When amorphous TiO$_{2}$-Nb$_{2}$O$_{5}$-PbO (molar ratio 85.1:6.4:8.5) is calculated with r2SCAN+rVV10 (remark: a learned potential made the glass; this method failed its lab check; its conductivities tend to be low), the κ$_{AF}$(600 K) is 1.22 W/m-K.

When amorphous Ta$_{2}$O$_{5}$-ZrO$_{2}$-La$_{2}$O$_{3}$ (molar ratio 31.9:51.9:16.3) is calculated with r2SCAN+rVV10 (remark: a learned potential made the glass; this method failed its lab check; its conductivities tend to be low), the κ$_{AF}$(100 K) is 0.408 W/m-K, the κ$_{AF}$(150 K) is 0.559 W/m-K, the κ$_{AF}$(200 K) is 0.669 W/m-K, the κ$_{AF}$(250 K) is 0.747 W/m-K, the κ$_{AF}$(400 K) is 0.873 W/m-K and the κ$_{AF}$(500 K) is 0.913 W/m-K.

We ran r2SCAN+rVV10 on amorphous ZnO-WO$_{3}$-Ga$_{2}$O$_{3}$ (molar ratio 80.6:14.7:4.7) (remark: a learned potential made the glass; this method failed its lab check; its conductivities tend to be low) and found that its κ$_{AF}$(600 K) is 0.753 W/m-K.

We ran r2SCAN+rVV10 on amorphous Si$_{0.95}$B$_{0.05}$O$_{1.83}$N$_{0.1}$ (remark: a learned potential made the glass; the cells have voids; this method failed its lab check; its conductivities tend to be low) and found that its κ$_{AF}$(100 K) is 0.463 W/m-K, its κ$_{AF}$(150 K) is 0.650 W/m-K, its κ$_{AF}$(200 K) is 0.782 W/m-K, its κ$_{AF}$(250 K) is 0.878 W/m-K, its κ$_{AF}$(400 K) is 1.05 W/m-K and its κ$_{AF}$(500 K) is 1.11 W/m-K.

When amorphous SiO$_{2}$-K$_{2}$O-CaO (molar ratio 67:11.7:21.2) is calculated with r2SCAN+rVV10 (remark: a learned potential made the glass; the cells have voids; this method failed its lab check; its conductivities tend to be low), the κ$_{AF}$(600 K) is 0.777 W/m-K.

We ran r2SCAN+rVV10 on amorphous Ge$_{38}$As$_{31}$Se$_{31}$ (remark: a learned potential made the glass; this method failed its lab check; its conductivities tend to be low) and found that its κ$_{AF}$(100 K) is 0.181 W/m-K, its κ$_{AF}$(150 K) is 0.195 W/m-K, its κ$_{AF}$(200 K) is 0.201 W/m-K, its κ$_{AF}$(250 K) is 0.204 W/m-K, its κ$_{AF}$(400 K) is 0.208 W/m-K and its κ$_{AF}$(500 K) is 0.208 W/m-K.

We ran r2SCAN+rVV10 on amorphous Se$_{44}$Ge$_{26}$As$_{17}$Sb$_{13}$ (remark: a learned potential made the glass; this method failed its lab check; its conductivities tend to be low) and found that its κ$_{AF}$(100 K) is 0.147 W/m-K, its κ$_{AF}$(150 K) is 0.156 W/m-K, its κ$_{AF}$(200 K) is 0.160 W/m-K, its κ$_{AF}$(250 K) is 0.162 W/m-K, its κ$_{AF}$(400 K) is 0.164 W/m-K and its κ$_{AF}$(500 K) is 0.165 W/m-K.

When amorphous Te$_{67}$Si$_{20}$In$_{13}$ is calculated with r2SCAN+rVV10 (remark: a learned potential made the glass; this method failed its lab check; its conductivities tend to be low), the κ$_{AF}$(100 K) is 0.106 W/m-K, the κ$_{AF}$(150 K) is 0.110 W/m-K, the κ$_{AF}$(200 K) is 0.112 W/m-K, the κ$_{AF}$(250 K) is 0.113 W/m-K, the κ$_{AF}$(400 K) is 0.114 W/m-K and the κ$_{AF}$(500 K) is 0.114 W/m-K.

When amorphous Ta59Lu22Si19 oxide is calculated with r2SCAN+rVV10 (remark: a learned potential made the glass; this method failed its lab check; its conductivities tend to be low), the κ$_{AF}$(100 K) is 0.329 W/m-K, the κ$_{AF}$(150 K) is 0.435 W/m-K, the κ$_{AF}$(200 K) is 0.513 W/m-K, the κ$_{AF}$(250 K) is 0.571 W/m-K, the κ$_{AF}$(400 K) is 0.674 W/m-K and the κ$_{AF}$(500 K) is 0.710 W/m-K.

When amorphous Se$_{62}$As$_{17}$Ge$_{11}$Si$_{10}$ is calculated with r2SCAN+rVV10 (remark: a learned potential made the glass; this method failed its lab check; its conductivities tend to be low), the κ$_{AF}$(100 K) is 0.124 W/m-K, the κ$_{AF}$(150 K) is 0.132 W/m-K, the κ$_{AF}$(200 K) is 0.136 W/m-K, the κ$_{AF}$(250 K) is 0.138 W/m-K, the κ$_{AF}$(400 K) is 0.140 W/m-K and the κ$_{AF}$(500 K) is 0.141 W/m-K.

When amorphous TiO$_{2}$-Bi$_{2}$O$_{3}$ (molar ratio 84.4:15.6) is calculated with r2SCAN+rVV10 (remark: a learned potential made the glass; this method failed its lab check; its conductivities tend to be low), the κ$_{AF}$(600 K) is 1.08 W/m-K.

When amorphous Si77Y18B5 oxynitride with 43% N is calculated with r2SCAN+rVV10 (remark: a learned potential made the glass; this method failed its lab check; its conductivities tend to be low), the κ$_{AF}$(600 K) is 1.11 W/m-K.

We ran r2SCAN+rVV10 on amorphous C$_{65}$B$_{25}$N$_{10}$ (2.802 g/cm3) (remark: a learned potential made the glass; this method failed its lab check; its conductivities tend to be low) and found that its κ$_{AF}$(600 K) is 2.99 W/m-K.

When amorphous B$_{2}$O$_{3}$-SiO$_{2}$-ZrO$_{2}$ (molar ratio 43.9:40.3:15.8) is calculated with r2SCAN+rVV10 (remark: a learned potential made the glass; this method failed its lab check; its conductivities tend to be low), the κ$_{AF}$(100 K) is 0.324 W/m-K, the κ$_{AF}$(150 K) is 0.424 W/m-K, the κ$_{AF}$(200 K) is 0.497 W/m-K, the κ$_{AF}$(250 K) is 0.552 W/m-K, the κ$_{AF}$(400 K) is 0.666 W/m-K and the κ$_{AF}$(500 K) is 0.716 W/m-K.

When amorphous HfO$_{2}$-SrO-Sc$_{2}$O$_{3}$ (molar ratio 61.5:35.9:2.6) is calculated with r2SCAN+rVV10 (remark: a learned potential made the glass; this method failed its lab check; its conductivities tend to be low), the κ$_{AF}$(600 K) is 0.794 W/m-K.

We ran r2SCAN+rVV10 on amorphous La$_{2}$O$_{3}$-Al$_{2}$O$_{3}$-ZrO$_{2}$-HfO$_{2}$ (molar ratio 66.7:13.5:10.8:9) (remark: a learned potential made the glass; this method failed its lab check; its conductivities tend to be low) and found that its κ$_{AF}$(100 K) is 0.422 W/m-K, its κ$_{AF}$(150 K) is 0.558 W/m-K, its κ$_{AF}$(200 K) is 0.646 W/m-K, its κ$_{AF}$(250 K) is 0.704 W/m-K, its κ$_{AF}$(400 K) is 0.788 W/m-K and its κ$_{AF}$(500 K) is 0.812 W/m-K.

When amorphous Se$_{49}$Sb$_{45}$Ge$_{6}$ is calculated with r2SCAN+rVV10 (remark: a learned potential made the glass; this method failed its lab check; its conductivities tend to be low), the κ$_{AF}$(600 K) is 0.160 W/m-K.

We ran r2SCAN+rVV10 on amorphous Se$_{52}$Ge$_{20}$Te$_{18}$P$_{10}$ (remark: a learned potential made the glass; this method failed its lab check; its conductivities tend to be low) and found that its κ$_{AF}$(600 K) is 0.132 W/m-K.

We ran r2SCAN+rVV10 on amorphous Ga62In38 oxide (remark: a learned potential made the glass; this method failed its lab check; its conductivities tend to be low) and found that its κ$_{AF}$(600 K) is 0.916 W/m-K.

When amorphous WO$_{3}$-doped In$_{2}$O$_{3}$ (16.5 mol% WO$_{3}$) is calculated with r2SCAN+rVV10 (remark: a learned potential made the glass; this method failed its lab check; its conductivities tend to be low), the κ$_{AF}$(100 K) is 0.433 W/m-K, the κ$_{AF}$(150 K) is 0.564 W/m-K, the κ$_{AF}$(200 K) is 0.654 W/m-K, the κ$_{AF}$(250 K) is 0.715 W/m-K, the κ$_{AF}$(400 K) is 0.807 W/m-K and the κ$_{AF}$(500 K) is 0.834 W/m-K.

When amorphous Al32Hf31Si26Sc11 oxide is calculated with r2SCAN+rVV10 (remark: a learned potential made the glass; this method failed its lab check; its conductivities tend to be low), the κ$_{AF}$(100 K) is 0.365 W/m-K, the κ$_{AF}$(150 K) is 0.528 W/m-K, the κ$_{AF}$(200 K) is 0.651 W/m-K, the κ$_{AF}$(250 K) is 0.742 W/m-K, the κ$_{AF}$(400 K) is 0.898 W/m-K and the κ$_{AF}$(500 K) is 0.950 W/m-K.

When amorphous B$_{21}$H$_{12}$Si$_{67}$ (2.285 g/cm3) is calculated with r2SCAN+rVV10 (remark: a learned potential made the glass; this method failed its lab check; its conductivities tend to be low), the κ$_{AF}$(100 K) is 0.407 W/m-K, the κ$_{AF}$(150 K) is 0.536 W/m-K, the κ$_{AF}$(200 K) is 0.610 W/m-K, the κ$_{AF}$(250 K) is 0.654 W/m-K, the κ$_{AF}$(400 K) is 0.712 W/m-K and the κ$_{AF}$(500 K) is 0.727 W/m-K.

We ran r2SCAN+rVV10 on amorphous Si$_{0.69}$Ca$_{0.31}$O$_{0.64}$N$_{0.7}$ (remark: a learned potential made the glass; this method failed its lab check; its conductivities tend to be low) and found that its κ$_{AF}$(100 K) is 0.430 W/m-K, its κ$_{AF}$(150 K) is 0.624 W/m-K, its κ$_{AF}$(200 K) is 0.761 W/m-K, its κ$_{AF}$(250 K) is 0.859 W/m-K, its κ$_{AF}$(400 K) is 1.03 W/m-K and its κ$_{AF}$(500 K) is 1.09 W/m-K.

When amorphous SnO$_{2}$-In$_{2}$O$_{3}$-ZnO (23.5 mol% In$_{2}$O$_{3}$ and 12.3 mol% ZnO, balance SnO$_{2}$) is calculated with r2SCAN+rVV10 (remark: a learned potential made the glass; this method failed its lab check; its conductivities tend to be low), the κ$_{AF}$(600 K) is 0.924 W/m-K.